Calculated properties

Formula	Symmetry	System	Theory	E$_{vac}$ − E$_F$ [eV]
Mg$_3$Y$_2$ (110)	P4/mmm	10.5 Å film	HSEsol	3.64
PtSe$_4$	-	Sb$_{\mathrm{Pt}}$ in a sheet, 1 in 4	DFT (PBEsol)	4.87
Nb$_3$TiC$_2$Ge$_2$ (11$\bar{2}$0)	P3m1	6.3 Å film	DFT (PBEsol)	3.99
Ir$_4$Co$_5$ (110)	I4/mmm	11.0 Å film	DFT (LDA)	4.93
SrLa2Ag	P4mm	(110) surface, 10.6 Å film	DFT (PBEsol)	2.79
CaZr4Zn5	P4/mmm	(110) surface, 9.5 Å film	DFT (PBEsol)	3.93
SnSi3CGe3	Amm2	(010) surface, 8.2 Å film	DFT (r2SCAN)	4.77
Pd$_2$Al (001)	Pnma	3.9 Å film	mTASK	4.00
V$_8$Mo (100)	I4/mmm	13.4 Å film	DFT (PBEsol)	3.86
ScZrRuGa (110)	P4mm	9.2 Å film	rev-vdW-DF2	4.31
PdAu2Sn2	C2/c	(001) surface, 6.6 Å film	DFT (PBEsol)	4.23
RbCoBiCl$_6$ (11$\bar{2}$0)	P312	13.4 Å film	DFT (LDA)	5.38
Mg3Y3Pd2Au	P-62m	(10-10) surface, 6.4 Å film	hybrid DFT (HSE06)	3.06
YRh2Bi2	Pmmn	(010) surface, 4.7 Å film	hybrid DFT (HSE06)	3.44
CoAg$_3$Cu$_2$ (100)	C2/m	16.4 Å film	DFT (PBEsol)	4.50
ordered Hf$_{0.5}$Ti$_{0.5}$As$_{0.5}$P$_{0.5}$ (11$\bar{2}$0)	P$\bar{3}$m1	7.2 Å film	rev-vdW-DF2	4.32